Calculated properties

## MnFe<sub>2</sub>Ni (space group #187)
DFT-PBEsol results
remark: doubtful
unit cell dimension a: 2.444 angstrom
c-axis length: 7.849 angstrom
ρ: 9.219 g/cc
⟨d<sub>NN</sub>⟩: 2.392 angstrom
minimum atomic pair distance r<sub>min</sub>: 2.375 angstrom

## Al3B2As5 (space group Cm), P substituting for As (next to 2 Al and 2 B), 1 in 25
DFT-r2SCAN results
unit cell dimension a: 6.576 angstrom
length of lattice vector b: 18.69 angstrom
c-axis length: 3.716 angstrom
doped-site bond distance d<sub>avg</sub>, averaged over the 4 nearest neighbours: 2.241 angstrom
ΔV<sub>atom</sub>/V<sub>atom</sub>: -0.455 %

## Bi<sub>2</sub>Pd (space group #205)
DFT-r2SCAN results
unit cell dimension a: 6.774 angstrom

## Ag2CdSiS4 (space group Pmn21), Bi substituting for Si, 1 in 4
DFT-HSE06 results
unit cell dimension a: 7.852 angstrom
length of lattice vector b: 7.143 angstrom
c-axis length: 6.676 angstrom
doped-site bond distance d<sub>avg</sub>, averaged over the 4 nearest neighbours: 2.574 angstrom
ΔV<sub>atom</sub>/V<sub>atom</sub>: 3.939 %

## Mg<sub>2</sub>AgO<sub>6</sub>I (space group #146)
DFT-r2SCAN results
unit cell dimension a: 5.304 angstrom
c-axis length: 14.51 angstrom

## Mg<sub>2</sub>PbS<sub>3</sub>, (11-20)-oriented film, slab thickness of about 8 Å, surface indexed in the ordered cell
DFT-PBEsol results
unit cell dimension a: 6.597 angstrom
length of lattice vector b: 9.580 angstrom
⟨d<sub>NN</sub>⟩: 2.505 angstrom
separation of the outermost nuclei along the surface normal: 6.141 angstrom

## Co<sub>7</sub>Pd<sub>2</sub>Ni<sub>5</sub> (space group #156), Pd-site Au (next to 6 Ni and 6 Pd), 25% Au doping
DFT-r2SCAN results
unit cell dimension a: 2.549 angstrom
c-axis length: 28.68 angstrom
doped-site bond distance d<sub>avg</sub>, averaged over the 12 nearest neighbours: 2.676 angstrom
ΔV<sub>atom</sub>/V<sub>atom</sub>: 1.227 %

## SrCaSi<sub>4</sub> (space group #164), Ca-site Sc, site fraction 1/4
DFT-r2SCAN results
unit cell dimension a: 3.934 angstrom
c-axis length: 9.771 angstrom
doped-site bond distance d<sub>avg</sub>, averaged over the 6 nearest neighbours: 2.919 angstrom
ΔV<sub>atom</sub>/V<sub>atom</sub>: -2.575 %

## Nb<sub>2</sub>Ni<sub>3</sub> (space group #12)
DFT-r2SCAN results
unit cell dimension a: 8.611 angstrom
length of lattice vector b: 3.668 angstrom
c-axis length: 6.046 angstrom
ρ: 8.951 g/cc
⟨d<sub>NN</sub>⟩: 2.550 angstrom
average distance d<sub>avg</sub> from Nb to the 12 nearest atoms: 2.691 angstrom

## Pd3AuZn (space group C2/c)
DFT-r2SCAN results
unit cell dimension a: 4.746 angstrom
length of lattice vector b: 14.01 angstrom
c-axis length: 4.765 angstrom
ρ: 12.71 g/cc
⟨d<sub>NN</sub>⟩: 2.736 angstrom
lattice angle β of the conventional cell: 106.3 deg

## Ca3InGa, (001) film, about 8 Å thick ({110} on the underlying tetragonal axes)
DFT-PBEsol results
unit cell dimension a: 5.271 angstrom
length of lattice vector b: 20.54 angstrom
⟨d<sub>NN</sub>⟩: 3.154 angstrom
separation of the outermost nuclei along the surface normal: 5.389 angstrom

## Co<sub>5</sub>Pd (space group #123), Co-site Cu (site 3 of 3), 5% Cu doping
DFT-PBEsol results
unit cell dimension a: 2.556 angstrom
c-axis length: 10.31 angstrom
doped-site bond distance d<sub>avg</sub>, averaged over the 12 nearest neighbours: 2.496 angstrom
ΔV<sub>atom</sub>/V<sub>atom</sub>: 0.364 %

## TiAl<sub>3</sub> (space group #12), Ti-site Zr, site fraction 1/9
DFT-r2SCAN results
unit cell dimension a: 5.060 angstrom
length of lattice vector b: 2.923 angstrom
c-axis length: 9.149 angstrom
doped-site bond distance d<sub>avg</sub>, averaged over the 12 nearest neighbours: 2.914 angstrom
ΔV<sub>atom</sub>/V<sub>atom</sub>: 1.358 %

## Nb4ZnAlC2 (space group P-6m2), O substituting for C, 1 in 8
DFT-r2SCAN results
unit cell dimension a: 3.121 angstrom
c-axis length: 13.78 angstrom
doped-site bond distance d<sub>avg</sub>, averaged over the 6 nearest neighbours: 2.210 angstrom
ΔV<sub>atom</sub>/V<sub>atom</sub>: -0.443 %

## Ti<sub>5</sub>Sn<sub>2</sub> (space group #12), Ti-site vanadium (site 1 of 3), site fraction 1/20
DFT-r2SCAN results
unit cell dimension a: 9.764 angstrom
length of lattice vector b: 3.711 angstrom
c-axis length: 7.041 angstrom
doped-site bond distance d<sub>avg</sub>, averaged over the 12 nearest neighbours: 2.923 angstrom
ΔV<sub>atom</sub>/V<sub>atom</sub>: 0.002 %

## IrTe6I3 (space group R-3c)
HSE06+D3 results
unit cell dimension a: 15.58 angstrom
c-axis length: 9.913 angstrom